Simulation summary

Cd2Cu3Ga (P63/mmc) was studied in HSE06 (remark: doubtful: it includes the strain energy of another functional's geometry), where its ΔEf equals -0.11 eV atom⁻¹.

Within PBEsol, CmCl3 (P63/m) is found to have a ΔEf of -2.25 eV atom⁻¹.